Computed values

Calculations on interstitial O in amorphous In-Ga-Zn-O with an In:Ga:Zn atomic ratio of 1:1:2 (at a site where it rests at charge 0 as a peroxide ion, with O bonded to Ga at 1.93 Å, In at 2.19 Å, and O bonded to In at 2.07 Å, Zn at 2.20 Å) with HISS (remark: a learned potential made the glass; not checked against measurements, and a related check on crystals missed; a single hole may be bound too weakly; one site in one model) yield a (0/-) defect level below the bottom of the conduction band of 1.16 eV, a (-/2-) defect level below the bottom of the conduction band of 1.57 eV, a (0/-) defect level above the top of the valence band of 2.27 eV and a (-/2-) defect level above the top of the valence band of 1.85 eV. With HSE06, we obtain for N_O in low-density a-InGaZnO₄ (5.24 g/cm³) (at an O site originally bonded to Ga at 1.82 Å, In at 2.15 Å, In at 2.19 Å) (remark: a learned potential made the glass; not checked against measurements, and a related check on crystals missed; a single hole may be bound too weakly; one site in one model) a (+/0) defect level below the bottom of the conduction band of 1.41 eV, a (0/-) defect level below the bottom of the conduction band of 0.42 eV, a (+/0) defect level above the top of the valence band of 1.14 eV and a (0/-) defect level above the top of the valence band of 2.13 eV.